{"compound": "Heusler Fe2MnGe", "method": "r2SCAN", "Fe 3d electron count per atom (filled states)": 6.9, "occupied Fe 3d band center relative to the Fermi level [eV]": -2.57, "Mn 3d electron count per atom (filled states)": 5.8, "occupied Mn 3d band center relative to the Fermi level [eV]": -2.62, "Ge 4s electron count per atom (filled states)": 1.4, "occupied Ge 4s band center relative to the Fermi level [eV]": -10.18}
{"compound": "monoclinic LiCe2TiO6", "space_group": "P2_1/c", "method": "r2SCAN+U", "O 2p electron count per atom (filled states)": 4.8, "VBM-referenced center of mass of the occupied O 2p partial DOS [eV]": -3.73}
{"compound": "rhombohedral indium monotelluride (InTe)", "space_group": "R-3m", "method": "r2SCAN+rVV10", "In 5s electron count per atom (filled states)": 1.2, "VBM-referenced center of mass of the occupied In 5s partial DOS [eV]": -5.98, "In 5p electron count per atom (filled states)": 1.8, "Te 5s electron count per atom (filled states)": 1.7, "VBM-referenced center of mass of the occupied Te 5s partial DOS [eV]": -11.32, "Te 5p electron count per atom (filled states)": 4.3}
{"compound": "rhombohedral Li6Ir2Ga", "space_group": "R-3m", "method": "r2SCAN", "Ir 5d electron count per atom (filled states)": 8.4, "occupied Ir 5d band center relative to the Fermi level [eV]": -2.11, "Ga 4s electron count per atom (filled states)": 1.4, "occupied Ga 4s band center relative to the Fermi level [eV]": -6.44, "Ga 4p electron count per atom (filled states)": 2.7, "occupied Ga 4p band center relative to the Fermi level [eV]": -2.48}
{"compound": "tetragonal LaRuGe3", "space_group": "I4mm", "method": "r2SCAN", "Ge 4s electron count per atom (filled states)": 1.4, "occupied Ge 4s band center relative to the Fermi level [eV]": -8.49, "Ge 4p electron count per atom (filled states)": 2.5, "occupied Ge 4p band center relative to the Fermi level [eV]": -3.13}
{"compound": "monoclinic RbCu2I2Br", "space_group": "P2_1/m", "method": "r2SCAN+rVV10", "Br 4p electron count per atom (filled states)": 5.7, "VBM-referenced center of mass of the occupied Br 4p partial DOS [eV]": -3.14}
{"compound": "ZrV2Al5", "space_group": "I4/mmm", "method": "r2SCAN", "Zr 4d electron count per atom (filled states)": 3.5, "occupied Zr 4d band center relative to the Fermi level [eV]": -2.41, "V 3d electron count per atom (filled states)": 4.0, "occupied V 3d band center relative to the Fermi level [eV]": -1.73, "Al 3p electron count per atom (filled states)": 2.2, "occupied Al 3p band center relative to the Fermi level [eV]": -3.59}
{"compound": "orthorhombic AcNp2F11", "space_group": "Ibam", "method": "r2SCAN+U", "Np 5f electron count per atom (filled states)": 3.6, "VBM-referenced center of mass of the occupied Np 5f partial DOS [eV]": -0.74, "F 2p electron count per atom (filled states)": 5.4, "VBM-referenced center of mass of the occupied F 2p partial DOS [eV]": -3.37}
{"compound": "monoclinic CaBi2O4", "space_group": "C2/c", "method": "r2SCAN", "Bi 6s electron count per atom (filled states)": 1.6, "VBM-referenced center of mass of the occupied Bi 6s partial DOS [eV]": -8.14, "Bi 6p electron count per atom (filled states)": 1.5, "VBM-referenced center of mass of the occupied Bi 6p partial DOS [eV]": -2.94, "O 2p electron count per atom (filled states)": 5.1, "VBM-referenced center of mass of the occupied O 2p partial DOS [eV]": -1.88}
{"compound": "tetragonal CrZnAl2", "space_group": "I-4m2", "method": "r2SCAN", "Cr 3d electron count per atom (filled states)": 5.3, "occupied Cr 3d band center relative to the Fermi level [eV]": -1.74, "Zn 3d electron count per atom (filled states)": 9.9, "occupied Zn 3d band center relative to the Fermi level [eV]": -7.62, "Al 3p electron count per atom (filled states)": 2.6, "occupied Al 3p band center relative to the Fermi level [eV]": -3.80}
{"compound": "TiTaMnFe", "space_group": "P4mm", "method": "r2SCAN", "Fe 3d electron count per atom (filled states)": 6.9, "occupied Fe 3d band center relative to the Fermi level [eV]": -1.94}
{"compound": "orthorhombic Hg5O4Br2", "space_group": "Ibam", "method": "r2SCAN", "Hg 5d electron count per atom (filled states)": 9.8, "VBM-referenced center of mass of the occupied Hg 5d partial DOS [eV]": -5.55, "O 2p electron count per atom (filled states)": 5.1, "VBM-referenced center of mass of the occupied O 2p partial DOS [eV]": -2.82, "Br 4p electron count per atom (filled states)": 5.7, "VBM-referenced center of mass of the occupied Br 4p partial DOS [eV]": -1.79}
{"compound": "monoclinic Ba2SrCa3Te6", "space_group": "C2/m", "method": "r2SCAN+rVV10", "Ba 5p electron count per atom (filled states)": 6.0, "VBM-referenced center of mass of the occupied Ba 5p partial DOS [eV]": -12.72, "Te 5s electron count per atom (filled states)": 1.8, "VBM-referenced center of mass of the occupied Te 5s partial DOS [eV]": -9.76, "Te 5p electron count per atom (filled states)": 5.4, "VBM-referenced center of mass of the occupied Te 5p partial DOS [eV]": -1.38}
{"compound": "trigonal CsLiTiCl6", "space_group": "P312", "method": "r2SCAN+rVV10", "Cs 5p electron count per atom (filled states)": 6.0, "VBM-referenced center of mass of the occupied Cs 5p partial DOS [eV]": -5.99, "Ti 3d electron count per atom (filled states)": 2.4, "Cl 3p electron count per atom (filled states)": 5.5, "VBM-referenced center of mass of the occupied Cl 3p partial DOS [eV]": -1.35}
{"compound": "trigonal K3ThU2O9", "space_group": "P3m1", "method": "r2SCAN+U", "K 3p electron count per atom (filled states)": 6.0, "VBM-referenced center of mass of the occupied K 3p partial DOS [eV]": -13.15, "Th 6d electron count per atom (filled states)": 1.4, "VBM-referenced center of mass of the occupied Th 6d partial DOS [eV]": -3.51, "Th 5f electron count per atom (filled states)": 0.7, "VBM-referenced center of mass of the occupied Th 5f partial DOS [eV]": -2.44}
{"compound": "La6Pt2In", "space_group": "C2/m", "method": "r2SCAN", "La 5d electron count per atom (filled states)": 2.3, "occupied La 5d band center relative to the Fermi level [eV]": -1.62, "La 4f electron count per atom (filled states)": 0.2, "occupied La 4f band center relative to the Fermi level [eV]": -1.47, "Pt 5d electron count per atom (filled states)": 8.8, "occupied Pt 5d band center relative to the Fermi level [eV]": -3.54}
{"compound": "HgSn2Bi2", "space_group": "C2/m", "method": "r2SCAN+rVV10", "Hg 5d electron count per atom (filled states)": 9.9, "occupied Hg 5d band center relative to the Fermi level [eV]": -7.43, "Sn 5s electron count per atom (filled states)": 1.6, "occupied Sn 5s band center relative to the Fermi level [eV]": -6.94, "Sn 5p electron count per atom (filled states)": 2.5, "occupied Sn 5p band center relative to the Fermi level [eV]": -3.13}
{"compound": "monoclinic CsTaNiS3", "space_group": "P2_1/m", "method": "r2SCAN", "Cs 5p electron count per atom (filled states)": 6.0, "occupied Cs 5p band center relative to the Fermi level [eV]": -9.92, "Ni 3d electron count per atom (filled states)": 8.8, "occupied Ni 3d band center relative to the Fermi level [eV]": -2.15, "Ta 5d electron count per atom (filled states)": 3.8, "S 3p electron count per atom (filled states)": 4.7}
{"compound": "rock salt sodium chloride", "space_group": "Fm-3m", "method": "r2SCAN", "Cl 3p electron count per atom (filled states)": 5.8, "VBM-referenced center of mass of the occupied Cl 3p partial DOS [eV]": -0.79}
{"compound": "TaV2Ga2", "space_group": "C2/m", "method": "r2SCAN", "Ta 5d electron count per atom (filled states)": 4.1, "occupied Ta 5d band center relative to the Fermi level [eV]": -2.11, "V 3d electron count per atom (filled states)": 3.9, "occupied V 3d band center relative to the Fermi level [eV]": -1.40, "Ga 4s electron count per atom (filled states)": 1.1, "occupied Ga 4s band center relative to the Fermi level [eV]": -6.91}
{"compound": "monoclinic Rh2Pt8Sn", "space_group": "C2/m", "method": "r2SCAN", "Rh 4d electron count per atom (filled states)": 8.2, "occupied Rh 4d band center relative to the Fermi level [eV]": -2.65, "Pt 5d electron count per atom (filled states)": 9.0, "occupied Pt 5d band center relative to the Fermi level [eV]": -3.47, "Sn 5s electron count per atom (filled states)": 1.3, "occupied Sn 5s band center relative to the Fermi level [eV]": -8.98}
{"compound": "monoclinic ordered Tl2Te0.5S0.5", "space_group": "C2/c", "method": "r2SCAN+rVV10", "Tl 6s electron count per atom (filled states)": 1.7, "VBM-referenced center of mass of the occupied Tl 6s partial DOS [eV]": -5.06, "Tl 6p electron count per atom (filled states)": 1.2, "Te 5s electron count per atom (filled states)": 1.7, "VBM-referenced center of mass of the occupied Te 5s partial DOS [eV]": -10.60, "Te 5p electron count per atom (filled states)": 4.3}
{"compound": "triclinic C24H24CuN6O14S2", "space_group": "P-1", "method": "r2SCAN+rVV10", "N 2p electron count per atom (filled states)": 3.6, "VBM-referenced center of mass of the occupied N 2p partial DOS [eV]": -5.20, "H 1s electron count per atom (filled states)": 0.5, "VBM-referenced center of mass of the occupied H 1s partial DOS [eV]": -6.57, "Cu 3d electron count per atom (filled states)": 9.3, "VBM-referenced center of mass of the occupied Cu 3d partial DOS [eV]": -2.24}
{"compound": "triclinic C8H20AlN3", "space_group": "P-1", "method": "r2SCAN+rVV10", "C 2p electron count per atom (filled states)": 3.2, "VBM-referenced center of mass of the occupied C 2p partial DOS [eV]": -4.92}
{"compound": "tetragonal V4Ga3", "space_group": "I4/mmm", "method": "r2SCAN", "V 3d electron count per atom (filled states)": 3.9, "occupied V 3d band center relative to the Fermi level [eV]": -1.23, "Ga 4s electron count per atom (filled states)": 1.1, "occupied Ga 4s band center relative to the Fermi level [eV]": -6.42, "Ga 4p electron count per atom (filled states)": 2.3, "occupied Ga 4p band center relative to the Fermi level [eV]": -3.13}
{"compound": "tetragonal Zr3Pd12In", "space_group": "P4/mmm", "method": "r2SCAN", "In 5p electron count per atom (filled states)": 1.9, "occupied In 5p band center relative to the Fermi level [eV]": -3.89}
{"compound": "monoclinic Fr3TiTe3", "space_group": "C2/m", "method": "r2SCAN+rVV10", "Ti 3d electron count per atom (filled states)": 2.8, "VBM-referenced center of mass of the occupied Ti 3d partial DOS [eV]": -1.73, "Te 5s electron count per atom (filled states)": 1.8, "VBM-referenced center of mass of the occupied Te 5s partial DOS [eV]": -10.96, "Te 5p electron count per atom (filled states)": 5.0, "VBM-referenced center of mass of the occupied Te 5p partial DOS [eV]": -2.29}
{"compound": "monoclinic RbLaGeSe4", "space_group": "P2_1", "method": "r2SCAN+rVV10", "Rb 4p electron count per atom (filled states)": 6.0, "VBM-referenced center of mass of the occupied Rb 4p partial DOS [eV]": -10.45, "La 5d electron count per atom (filled states)": 1.7, "La 4f electron count per atom (filled states)": 0.2, "VBM-referenced center of mass of the occupied La 4f partial DOS [eV]": -1.08, "Ge 4s electron count per atom (filled states)": 1.2}
{"compound": "monoclinic CuIn5Se8", "space_group": "C2", "method": "r2SCAN+rVV10", "Cu 3d electron count per atom (filled states)": 9.8, "VBM-referenced center of mass of the occupied Cu 3d partial DOS [eV]": -1.37, "In 5s electron count per atom (filled states)": 1.0, "VBM-referenced center of mass of the occupied In 5s partial DOS [eV]": -6.54, "In 5p electron count per atom (filled states)": 1.6, "Se 4p electron count per atom (filled states)": 4.5}
{"compound": "monoclinic ordered Zr0.5Ti0.5Te2", "space_group": "P2/m", "method": "r2SCAN+rVV10", "Zr 4d electron count per atom (filled states)": 2.9, "Ti 3d electron count per atom (filled states)": 2.8, "occupied Ti 3d band center relative to the Fermi level [eV]": -2.39, "Te 5s electron count per atom (filled states)": 1.8, "occupied Te 5s band center relative to the Fermi level [eV]": -11.16, "Te 5p electron count per atom (filled states)": 4.4}
{"compound": "hexagonal Ba4OBr6", "space_group": "P6_3mc", "method": "r2SCAN+rVV10", "Ba 5p electron count per atom (filled states)": 6.0, "VBM-referenced center of mass of the occupied Ba 5p partial DOS [eV]": -11.00, "O 2p electron count per atom (filled states)": 5.5, "VBM-referenced center of mass of the occupied O 2p partial DOS [eV]": -0.22, "Br 4p electron count per atom (filled states)": 5.8, "VBM-referenced center of mass of the occupied Br 4p partial DOS [eV]": -1.46}
{"compound": "triclinic Mg4In2Sn3", "space_group": "P-1", "method": "r2SCAN", "Sn 5p electron count per atom (filled states)": 3.1, "occupied Sn 5p band center relative to the Fermi level [eV]": -3.06}